DFT results

We ran PBEsol on CaMgBiH (space group P4/nmm) (remark: without LO-TO splitting) and found that its ω_max(Γ) is 750 cm-1. When LaPt2Al2 (space group P4/mmm, no. 123) is calculated with PBEsol, the enthalpy of formation is -1.0 eV/atom. When HfCu3S4 (space group P-43m, no. 215) is calculated with HSE06, the density of electronic states g(E) within roughly 0.4 eV on either side of the Fermi level is 0.682 states/eV per atom. When MgAu2SnSe3Te (space group Cm, no. 8) is calculated with sX-LDA, the calculated lowest direct bandgap is 0.228 eV.